First-principles data

1. tantalum disilicide (TaSi$_{2}$) (space group P6$_{2}$22), bound N–vacancy pair, with the vacancy on the Si site,, N coordinated by 1 Si and 2 Ta: r2SCAN (remark: not checked against measurements) binding energy of interstitial N to the vacancy (positive if they attract, without zero-point energy) 1.18 eV, binding energy of interstitial N to the vacancy (positive if they attract, with zero-point energy) 1.20 eV
2. tungsten monocarbide (WC) (space group P$\bar{6}$m2), bound N–vacancy pair, with the vacancy on the C site,, N coordinated by 6 W and 2 C: r2SCAN (remark: not checked against measurements) binding energy of interstitial N to the vacancy (positive if they attract, without zero-point energy) 7.58 eV, binding energy of interstitial N to the vacancy (positive if they attract, with zero-point energy) 7.64 eV
3. vanadium aluminium carbide (V$_{2}$AlC) (space group P6$_{3}$/mmc), bound N–vacancy pair, with the vacancy on the C site,, N adjacent to 6 V: PBEsol on rescaled r2SCAN geometries (remark: not checked against measurements) binding energy of interstitial N to the vacancy (positive if they attract, without zero-point energy) 3.28 eV, binding energy of interstitial N to the vacancy (positive if they attract, with zero-point energy from r2SCAN) 3.28 eV
4. W2C (space group P-31m), N trapped at a vacancy of C, the lowest of the inequivalent C sites, N next to 6 W: RPBE on rescaled r2SCAN geometries (remark: not checked against measurements; the lowest interstitial has a host atom off its site, which may take a high barrier to reach; in the undisturbed crystal it would dissolve less, bind to vacancies more strongly and perhaps move faster; includes the vacancy's move to another kind of site) binding energy of interstitial N to the vacancy (positive if they attract, without zero-point energy) 1.10 eV, binding energy of interstitial N to the vacancy (positive if they attract, with zero-point energy from r2SCAN) 1.10 eV